YAgS2 (space group Pmm2) was studied in r²SCAN, where its density of states within about 0.2 eV of the Fermi level equals 0.078 states/eV per atom.

Within HSE06, Bi2NbTa (space group Pmm2) (under biaxial strain of +2% in the (010) plane) is found to have a calculated band gap of 0.0 eV.